Compound & System & Theory & Remark & Result \\
\hline
an O vacancy near the interface of amorphous HfO2 on amorphous InGaZnO4 & 1.1 Å into the amorphous HfO2 from interface 1 & TASK & one site in one model; one charge is only metastable; the same calculation in HSE06 missed its lab check & +1/0 CTL referenced to the VBM of amorphous InGaZnO$_4$ 3.41 eV \\
S-site Cl in free-standing GaS single layer & - & dielectric-dependent range-separated hybrid r2SCAN & - & thermodynamically stable charge state with the Fermi level at mid-gap 1 e; largest stable q (signed) 1 e; lower limit of the stable charge-state range -1 e \\
CHC on N-precovered Ru(0001) (3.9 N/nm²) & slab cell with a surface area of 1.02 nm² & r2SCAN+rVV10//rev-vdW-DF2 & the same calculation in rev-vdW-DF2 missed its lab check on clean surfaces; the layer rearranges into a higher form than its reference, and a lower one may exist; the search may have missed a lower arrangement of the layer & reaction energy of formation from gaseous CH$_4$ and gaseous H$_2$ 2.85 eV; change in E$_{ads}$ with respect to the pristine surface (positive = less strongly bound) 0.86 eV \\
2H-S$_2$W & interstitial Ru atom & DD-RSH-CAM & - & r$_{min}$(Ru–S), charge state q = +2 2.39 Å; r$_{min}$(Ru–S), charge state q = +1 2.24 Å; r$_{min}$(Ru–S), charge state q = 0 2.21 Å; r$_{min}$(Ru–S), charge state q = -1 2.18 Å; r$_{min}$(Ru–S), charge state q = -2 2.17 Å \\
loss of one H atom from adsorbed CHC(C)O to the Mo(111) surface, leaving CC(C)O* and H* & - & rev-vdW-DF2 & not checked against measurements & ΔE of reaction with adsorbates at infinite separation 0.38 eV \\
H at an interstitial site in amorphous In-Ga-Zn oxide (In:Ga:Zn = 1:4:1 at. ratio) & realization no. 6 of the 174-atom cell & DD-PBE0 + transition-state theory with r2SCAN prefactors & a learned potential made the glass; the activation energy is too high, to judge by measurements & log D (base 10, D in cm²/s) for the +1 charge state at 100 °C -21.2; log D (base 10, D in cm²/s) for the +1 charge state at 200 °C -16.9; log D (base 10, D in cm²/s) for the +1 charge state at 300 °C -14.1; log D (base 10, D in cm²/s) for the +1 charge state at 400 °C -12.1 \\
an N dangling bond (backed by two Si) with S in place of the N near the interface of SiO2 on Si3N4 & 6.0 Å into the amorphous Si3N4 from interface 2 & HISS & one site in one model; shallow levels aren't counted & energetically favored charge state with the Fermi level at the top of the valence band of amorphous Si$_3$N$_4$ 2 e; thermodynamically stable charge state for E$_F$ at the a-Si$_3$N$_4$ CBM 0.00 e \\
ZrCl$_4$ on the TiN(111) surface with a full monolayer of O substituting for the next N layer & coverage 1.08 × 10¹⁴ cm⁻², molecular state & r2SCAN+rVV10 & not checked against measurements; an idealized termination; at best metastable, as a reacted form is lower in r2SCAN+rVV10 & adsorption energy, defined as E(adsorbate/surface) − E(surface) − E(free adsorbate) -0.49 eV \\
O-deficient, Gd-doped monoclinic Hf$_{0.5}$Zr$_{0.5}$O$_2$ (P21/c), 6.25% of cation sites holding Gd and 1.56% of O sites empty for charge neutrality & 0 GPa, Hf$_{15}$Zr$_{15}$Gd$_2$O$_{63}$ quasirandom supercell, single configuration & HSE06 & not checked against measurements; 4f levels left out & computed electronic band gap (counting any defect levels) 5.39 eV \\
the gas-phase dissociative electron attachment e⁻ + Zr(OH)4 → Zr(OH)3 + OH⁻ & - & ωB97M-V//ωB97X-D3(BJ) & not checked against measurements & 0 K thermochemical limit for the reaction 3.68 eV \\
o-HfO$_2$:Ce (Pca2₁, 12.5% of cations) with the dopants filling successive neighbouring cation planes stacked along [010] & Hf$_{28}$Ce$_4$O$_{64}$ supercell, zero stress & LDA & - & mean strain-clamped static permittivity, electronic plus ionic 24.5; ε$_a$ at fixed strain (static, long axis) 21.1; static dielectric tensor component ε$_{22}$ at constant strain 25.9; ε$_c$ at fixed strain (static, polar axis) 26.4 \\
gaseous BH3(AsH3)⁺ & doublet, cation of: (arsine)trihydridoboron & ωB97X-D3(BJ) & - & highest Hirshfeld spin population of any monatomic H ligand on the central B atom 0.18; Hirshfeld spin population on the arsine ligand 0.09 \\